Calculated properties

WC predicts that Cd3HgTe4 (Pm-3m) has a N(E) within ~0.2 eV of E$_F$ of 0.466 states/eV per atom.
TASK gives ScNbZn$_4$ (F$\bar{4}$3m) a N(E) within ~0.2 eV of E$_F$ of 1.375 states/eV per atom.
DFT (r2SCAN) gives Au2Cu3 (Fdd2) a N(E) within ~0.2 eV of E$_F$ of 0.313 states/eV per atom and an energy per atom referenced to the R$\bar{3}$m structure of -54.51 meV per atom.
SCAN predicts that In2Sn (Fm-3m) (on the lattice of In2Ge) (remark: doubtful) has a N(E) within ~0.2 eV of E$_F$ of 0.185 states/eV per atom.
DFT (r2SCAN) predicts that ordered W$_{0.6}$Mo$_{0.4}$N (Cm) (+0.5% biaxial strain parallel to (001)) has a N(E) within ~0.2 eV of E$_F$ of 0.517 states/eV per atom, an elastic strain energy of 0.917 meV per atom and a mean in-plane stress (negative in compression) of 3.141 GPa.
HSE06+D3(BJ) gives V$_5$Se$_2$ (I4/mmm) a N(E) within ~0.2 eV of E$_F$ of 0.546 states/eV per atom.
SCAN+rVV10 predicts that FeRh$_4$AgGa$_2$ (P4/mmm) has a N(E) within ~0.2 eV of E$_F$ of 0.418 states/eV per atom, a DOS spin polarization near E$_F$ of -24.50 % and a highest spin magnetic moment among all atomic sites of 3.381 Bohr magnetons.
TM gives Fe6PtPdNi2 (P4mm) a N(E) within ~0.2 eV of E$_F$ of 0.663 states/eV per atom, a DOS spin polarization near E$_F$ of -49.17 % and a highest spin magnetic moment among all atomic sites of 2.858 Bohr magnetons.
TASK predicts that Ag$_3$PSe$_4$ (P$\bar{4}$3m) (lattice fixed to that of Ag$_3$PS$_4$) has a N(E) within ~0.2 eV of E$_F$ of 0.044 states/eV per atom.
DFT (r2SCAN) predicts that LaPtBiO (P4/nmm) has a N(E) within ~0.2 eV of E$_F$ of 0.437 states/eV per atom.
hybrid DFT (HSE06) predicts that Gd$_2$Co$_2$B$_3$C (P1) has a N(E) within ~0.2 eV of E$_F$ of 0.213 states/eV per atom, a DOS spin polarization near E$_F$ of 2.32 % and a highest spin magnetic moment among all atomic sites of 7.031 Bohr magnetons.
OFR2 predicts that Pd$_2$Pt$_6$In (Imm2) has a N(E) within ~0.2 eV of E$_F$ of 1.040 states/eV per atom.
Experiment gives MnTe2 (pyrite, Pa-3) an ordered moment of 5 μB (for Mn). r2SCAN+rVV10 predicts that MnTe$_2$ (manganese ditelluride) (Cmce) has a N(E) within ~0.2 eV of E$_F$ of 0.428 states/eV per atom, a DOS spin polarization near E$_F$ of 63.68 % and a highest spin magnetic moment among all atomic sites of 3.666 Bohr magnetons.
LAK predicts that V$_3$Cr$_2$ (R$\bar{3}$m) (lattice fixed to that of V$_3$Mo$_2$) has a N(E) within ~0.2 eV of E$_F$ of 1.147 states/eV per atom.
hybrid DFT (HSE06) gives Cd2Sn2ZnSe5 (R3m) a N(E) within ~0.2 eV of E$_F$ of 0.044 states/eV per atom.
hybrid DFT (HSE06) predicts that Cu$_5$Ge (R32) has a N(E) within ~0.2 eV of E$_F$ of 0.226 states/eV per atom.
OFR2 gives Fe$_2$Rh$_5$Pt (I4/mmm) a N(E) within ~0.2 eV of E$_F$ of 0.882 states/eV per atom, a DOS spin polarization near E$_F$ of 13.12 % and a highest spin magnetic moment among all atomic sites of 3.145 Bohr magnetons.
WC predicts that Nb2C (P-3m1) has a N(E) within ~0.2 eV of E$_F$ of 0.473 states/eV per atom.
DFT-LDA predicts that Sc$_3$TiPd$_4$ (I4/mmm) (+2% biaxial strain parallel to (001)) has a N(E) within ~0.2 eV of E$_F$ of 0.999 states/eV per atom.
SCAN predicts that TiPd3SiGe (P-6m2) has a N(E) within ~0.2 eV of E$_F$ of 0.581 states/eV per atom.
AM05 predicts that FePd$_2$Al$_3$ (P4/mmm) has a N(E) within ~0.2 eV of E$_F$ of 0.473 states/eV per atom.
DFT (PBEsol) predicts that Mo2Ni (I4/mcm) (+1.6% biaxial strain in the (001) plane) has a N(E) within ~0.2 eV of E$_F$ of 1.073 states/eV per atom, an elastic strain energy of 8.885 meV per atom and a mean in-plane stress (negative in compression) of 6.557 GPa.
DFT (PBEsol) gives AgPd$_2$Zn (Fm$\bar{3}$m) (I4/mmm symmetry prior to optimization) a N(E) within ~0.2 eV of E$_F$ of 0.196 states/eV per atom, an average electron speed at the Fermi level of 9.248 10⁵ m/s, an energy per atom referenced to the Fm$\bar{3}$m structure of -0.05 meV per atom and a ν$_H$ of 0.390.
DFT (PBEsol) predicts that YWO$_4$ (Cmmm) (+1.5% biaxial strain parallel to (010)) has a N(E) within ~0.2 eV of E$_F$ of 0.404 states/eV per atom, an elastic strain energy of 8.389 meV per atom and a mean in-plane stress (negative in compression) of 7.325 GPa.